Calculated properties

crystal; case; functional; remark; E_des(etch product) [eV]
amorphous HfF4; reaction Hf* + 4 F* → Hf vacancy + HfF4(g) at a top Hf atom (originally bonded to 6 F), 1.39 nm² cell; r2SCAN+rVV10; "not checked against measurements; one site of one small amorphous model"; 3.00
LaF3 (0001) surface; reaction La(acac)2* + F* → La vacancy + LaF(acac)2(g) at a top La atom (originally bonded to 9 F), simulation cell with a 1.33 nm² cross-section parallel to the surface; rev-vdW-DF2//r2SCAN+rVV10; "not checked against measurements; a state may be metastable"; 4.57
clean (-111) facet of m-HfO2; reaction Hf(OiPr)4* + 4 H* (on O) → Hf vacancy holding 4 H + Hf(OiPr)4(g) at a top Hf atom (originally bonded to 6 O), simulation cell with a 1.31 nm² cross-section parallel to the surface; rev-vdW-DF2//r2SCAN+rVV10; "not checked against measurements; crowded by its periodic images; the last uptake includes an O atom's return to its site"; 3.87
amorphous AlOF; reaction AlH2* + F* → Al vacancy + AlH2F(g) at a top Al atom (originally bonded to 4 F and 2 O), in a rebuilt form of the surface, 1.39 nm² cell; ωB97M-V//r2SCAN+rVV10; "not checked against measurements; a state may be metastable; one site of one small amorphous model"; 4.62
amorphous form of ZrF4; reaction Zr(CH3)* + 3 F* → Zr vacancy + ZrF3(CH3)(g) at a top Zr atom (originally bonded to 6 F), simulation cell with a 1.39 nm² cross-section parallel to the surface; rev-vdW-DF2//r2SCAN+rVV10; "not checked against measurements; one site of one small amorphous model"; 2.28
CdF2 (111) surface; reaction Cd* + 2 F* → Cd vacancy + CdF2(g) at a top Cd atom (originally bonded to 7 F), simulation cell with a 1.50 nm² cross-section parallel to the surface; rev-vdW-DF2//r2SCAN+rVV10; not checked against measurements; 3.79
amorphous form of AlF3; reaction AlBr3* → Al vacancy + AlBr3(g) at a top Al atom (originally bonded to 5 F), simulation cell with a 1.39 nm² cross-section parallel to the surface; rev-vdW-DF2//r2SCAN+rVV10; "not checked against measurements; a state may be metastable; one site of one small amorphous model"; 2.45
clean (111) surface of bixbyite In2O3; reaction In(HCOO)3* + 3 H* (on O) → In vacancy holding 3 H + In(HCOO)3(g) at a top In atom (originally bonded to 5 O), simulation cell with a 1.78 nm² cross-section parallel to the surface; HSE06-D3(BJ)//r2SCAN+rVV10; "not checked against measurements; a state may be metastable; the last uptake includes an O atom's return to its site"; 3.76
bare (0001) surface of α-Al2O3; reaction Al(OCH3)3* + 3 H* (on O) → Al vacancy holding 3 H + Al(OCH3)3(g) at a top Al atom (originally bonded to 3 O), simulation cell with a 1.37 nm² cross-section parallel to the surface; r2SCAN+rVV10; not checked against measurements; 6.31
rutile-structured SnO2(110) after surface fluorination to 9.3 F/nm²; reaction SnCl* + 3 F* → Sn vacancy + SnF3Cl(g) at a top Sn atom (originally bonded to 5 O and 1 F), simulation cell with a 1.29 nm² cross-section parallel to the surface; r2SCAN+rVV10; "not checked against measurements; sensitive to the slab's thickness"; 5.76
InF3 (01-12) surface; reaction In(acac)3* → In vacancy + In(acac)3(g) at a top In atom (originally bonded to 6 F), simulation cell with a 1.17 nm² cross-section parallel to the surface; RPBE//r2SCAN+rVV10; "not checked against measurements; a state may be metastable; crowded by its periodic images"; -1.10
NiCl2 (10-14) surface; reaction Ni(CNCH3)* + 2 Cl* → Ni vacancy + NiCl2(CNCH3)(g) at a top Ni atom (originally bonded to 5 Cl), simulation cell with a 1.44 nm² cross-section parallel to the surface; rev-vdW-DF2//r2SCAN+rVV10; "not checked against measurements; another spin state is close in energy"; 2.65
clean (111) surface of bixbyite Sc2O3; reaction Sc(HCOO)3* + 3 H* (on O) → Sc vacancy holding 3 H + Sc(HCOO)3(g) at a top Sc atom (originally bonded to 5 O), simulation cell with a 1.67 nm² cross-section parallel to the surface; rev-vdW-DF2//r2SCAN+rVV10; "not checked against measurements; a state may be metastable; the last uptake includes an O atom's return to its site"; 4.44
GaF3(01-12) at its fivefold site; reaction Ga(acac)3* → Ga vacancy + Ga(acac)3(g) at a top Ga atom (originally bonded to 5 F), 2.01 nm² cell; ωB97M-V//r2SCAN+rVV10; "not checked against measurements; a state may be metastable"; 3.58
ScF3(100) at its fivefold site; reaction ScCl2* + F* → Sc vacancy + ScFCl2(g) at a top Sc atom (originally bonded to 5 F), 1.62 nm² cell; ωB97M-V//r2SCAN+rVV10; "not checked against measurements; a state may be metastable; the vacancy's form may be peculiar to r2SCAN+rVV10"; 5.42
HfF4 (100) surface; reaction Hf(HCOO)3* + F* → Hf vacancy + HfF(HCOO)3(g) at a top Hf atom (originally bonded to 6 F), simulation cell with a 1.52 nm² cross-section parallel to the surface; rev-vdW-DF2//r2SCAN+rVV10; not checked against measurements; 4.08
Co(0001) with one atom added on the surface; reaction Co(PF3)3* → Co(PF3)3(g) at the added Co atom (originally bonded to 3 Co), simulation cell with a 1.31 nm² cross-section parallel to the surface; RPBE//r2SCAN+rVV10; "not checked against measurements; a state may be metastable"; 1.78
ZnF2 (110) surface; reaction Zn(TMEDA)* + 2 F* → Zn vacancy + ZnF2(TMEDA)(g) (TMEDA = tetramethylethylenediamine) at a top Zn atom (originally bonded to 5 F), simulation cell with a 1.65 nm² cross-section parallel to the surface; ωB97M-V//r2SCAN+rVV10; not checked against measurements; 4.66
fluorinated β-Ga2O3(010) with 11.6×10¹⁴ F/cm²; reaction Ga(HCOO)* + 2 F* → Ga vacancy + GaF2(HCOO)(g) at a top Ga atom (originally bonded to 3 F and 2 O), simulation cell with a 1.37 nm² cross-section parallel to the surface; HSE06-D3(BJ)//r2SCAN+rVV10; "not checked against measurements; the surface is metastable, as it has a lower form"; 4.95
fluorinated anatase TiO2(101) at 10.3 F/nm²; reaction Ti(acac)4* → Ti vacancy + Ti(acac)4(g) at a top Ti atom (originally bonded to 4 O and 2 F), simulation cell with a 1.16 nm² cross-section parallel to the surface; RPBE//r2SCAN+rVV10; "not checked against measurements; crowded by its periodic images"; -0.54
clean w-ZnO(10-10); reaction ZnCl2(PMe3)2* + 2 H* (on O) → Zn vacancy holding 2 H + ZnCl2(PMe3)2(g) at a top Zn atom (originally bonded to 3 O), simulation cell with a 1.34 nm² cross-section parallel to the surface; ωB97M-V//r2SCAN+rVV10; "not checked against measurements; a state may be metastable"; 3.68
CuCl2 (001) surface; reaction CuI2* → Cu vacancy + CuI2(g) at a top Cu atom (originally bonded to 4 Cl), simulation cell with a 1.67 nm² cross-section parallel to the surface; rev-vdW-DF2//r2SCAN+rVV10; "not checked against measurements; a lower magnetic state may exist; its electronic state is in doubt"; 3.68
SnF4 (001) surface; reaction Sn(CH3)4* → Sn vacancy + Sn(CH3)4(g) at a top Sn atom (originally bonded to 6 F), simulation cell with a 1.65 nm² cross-section parallel to the surface; rev-vdW-DF2//r2SCAN+rVV10; "not checked against measurements; a state is an ion pair, not a neutral adsorbed molecule; a state may be metastable"; 2.03
Ir(111) with an adatom; reaction Ir(HCOO)2* → Ir(HCOO)2(g) at the added Ir atom (originally bonded to 3 Ir), 1.59 nm² cell; RPBE//r2SCAN+rVV10; not checked against measurements; 2.88